First-principles data

compound & symmetry & system & theory & result \\
\hline
MoNbS$_{4}$ & - & two-dimensional (2D) nanosheet, uniaxially strained in-plane by +1.5%, normal to a shortest lattice vector, remaining dimensions unchanged & DFT (PBEsol) & theoretical energy gap 0.00 eV \\
K4SnS4 & P-43m & - & PET-MAD-S 1.6 (machine-learned potential) & bulk modulus 20 GPa \\